Task: estimate the hybrid DFT (HSE06) result for Ca2Bi2O5 (No. 14).
Answer: ε_inf 4.66, n 2.16, n_max − n_min 0.279, reflectance in the transparent region below the gap 0.134 and electronic polarizability 18.6 Å³ per formula unit